{"formula": "orthorhombic In₂H₂Cl₃F", "sg": "Fmmm", "xc": "DFT-PBEsol", "remark": "doubtful: the cell and its end members may not have kept one structure", "alloy formation enthalpy from the P4/mmm parent compounds InHF₂ and InHCl₂ [meV/atom]": 22.75}